DFT results

4H-SiC [P63mc], interstitial O next to interstitial O, 4H polytype, charge -1, spin 1/2, about C1 symmetry, nucleus: C with 4 Si at 1.84 to 2.00 Å and 1 O at 2.10 Å, with the most spin | r2SCAN on HSE06 geometries (remark: this charge is never the stable one; in a test radical the isotropic part was over 25% off the all-electron value) | ¹³C isotropic hyperfine parameter a$_{iso}$: 103 MHz | dipolar part of the ¹³C hyperfine interaction, (A∥ − A$_{iso}$)/2: 37.8 MHz